DFT results

formula, symmetry, method, result
Mg5Sn3Ge2P10, I-4, DFT-r2SCAN, theoretical density 3.25 g/cm^3; E_hull (compound itself excluded from the hull) 7 meV/atom; cohesion energy 3.40 eV per atom
rhombohedral Zn₂TiMoN₄, R3m, DFT-r2SCAN, theoretical density 6.54 g/cm^3; E_hull (compound itself excluded from the hull) 80 meV/atom; cohesion energy 4.75 eV per atom
ArSe2, R-3, r2SCAN+rVV10, theoretical density 2.69 g/cm^3; E_hull (compound itself excluded from the hull) 109 meV/atom; cohesion energy 1.73 eV per atom
Zr2TiMo4CrN3, P4/mmm, DFT-r2SCAN, theoretical density 8.15 g/cm^3; E_hull (compound itself excluded from the hull) 91 meV/atom; cohesion energy 6.10 eV per atom; DOS at the Fermi level 0.28 per eV per atom
tetragonal PdSc₂O₄, I4/mmm, DFT-r2SCAN, theoretical density 5.33 g/cm^3; E_hull (compound itself excluded from the hull) 354 meV/atom; cohesion energy 5.93 eV per atom
orthorhombic CoPd₅Si₃, Amm2, DFT-PBEsol, theoretical density 9.32 g/cm^3; E_hull (compound itself excluded from the hull) 37 meV/atom; DOS at the Fermi level 0.44 per eV per atom
orthorhombic Mg₂Hf₃Ta₂N₈H₂, Fmmm, DFT-r2SCAN, theoretical density 10.20 g/cm^3; E_hull (compound itself excluded from the hull) 162 meV/atom; cohesion energy 6.06 eV per atom; DOS at the Fermi level 0.18 per eV per atom
MoAuAsS, P3m1, r2SCAN+rVV10, theoretical density 9.07 g/cm^3; cohesion energy 4.43 eV per atom
monoclinic GaNbWO₆, P2₁/c, DFT-r2SCAN, theoretical density 7.44 g/cm^3; E_hull (compound itself excluded from the hull) 60 meV/atom; cohesion energy 6.16 eV per atom
monoclinic Ca₄Ni₃CoSi₈O₂₄, P2, r2SCAN+U, theoretical density 3.79 g/cm^3; E_hull (compound itself excluded from the hull) 0 meV/atom
monoclinic GaTiO₃, P2₁/m, r2SCAN+U, theoretical density 3.63 g/cm^3; E_hull (compound itself excluded from the hull) 162 meV/atom
ZrNb2Fe4Ni, R3m, DFT-r2SCAN, theoretical density 8.19 g/cm^3; cohesion energy 5.32 eV per atom; DOS at the Fermi level 0.669 per eV per atom
orthorhombic Mn₂VS₄, Pnma, r2SCAN+rVV10, theoretical density 3.56 g/cm^3; E_hull (compound itself excluded from the hull) 93 meV/atom; cohesion energy 4.45 eV per atom; DOS at the Fermi level 0.28 per eV per atom
Sc2CO, R-3m, DFT-r2SCAN, theoretical density 4.09 g/cm^3; E_hull (compound itself excluded from the hull) 20 meV/atom; cohesion energy 6.75 eV per atom; DOS at the Fermi level 0.02 per eV per atom
Mg2MoO5, Cc, DFT-r2SCAN, theoretical density 4.20 g/cm^3; E_hull (compound itself excluded from the hull) 72 meV/atom
monoclinic CoGa₆O, P2₁/c, DFT-r2SCAN, theoretical density 6.32 g/cm^3; E_hull (compound itself excluded from the hull) 77 meV/atom; cohesion energy 3.53 eV per atom; DOS at the Fermi level 0.17 per eV per atom
Ir2WO7, P21/c, r2SCAN+rVV10, theoretical density 10.17 g/cm^3; E_hull (compound itself excluded from the hull) 48 meV/atom; cohesion energy 5.83 eV per atom; DOS at the Fermi level 0.30 per eV per atom
monoclinic CsBa₃V₇RuAs₈, C2, DFT-r2SCAN, theoretical density 5.97 g/cm^3; E_hull (compound itself excluded from the hull) 38 meV/atom; cohesion energy 4.21 eV per atom; DOS at the Fermi level 0.18 per eV per atom
Ca9Sn3O2, P-3m1, DFT-r2SCAN, theoretical density 3.56 g/cm^3; E_hull (compound itself excluded from the hull) 20 meV/atom; cohesion energy 3.88 eV per atom
Ti2Zn3Sn, I41md, DFT-r2SCAN, theoretical density 7.03 g/cm^3; E_hull (compound itself excluded from the hull) 35 meV/atom; cohesion energy 3.11 eV per atom; DOS at the Fermi level 0.39 per eV per atom
cubic Ba₃Os₄O₁₂, Im3̄m, DFT-r2SCAN, theoretical density 9.08 g/cm^3; cohesion energy 5.55 eV per atom; DOS at the Fermi level 0.27 per eV per atom
orthorhombic ThVB₄, Cmmm, DFT-r2SCAN, theoretical density 8.19 g/cm^3; E_hull (compound itself excluded from the hull) 0 meV/atom; cohesion energy 6.61 eV per atom; DOS at the Fermi level 0.09 per eV per atom
monoclinic LaCBr, C2/m, r2SCAN+rVV10, theoretical density 5.07 g/cm^3; E_hull (compound itself excluded from the hull) 24 meV/atom; cohesion energy 5.79 eV per atom; DOS at the Fermi level 0.38 per eV per atom
trigonal Zr₃BN₅, P3, DFT-r2SCAN, theoretical density 4.79 g/cm^3; E_hull (compound itself excluded from the hull) 197 meV/atom; cohesion energy 6.76 eV per atom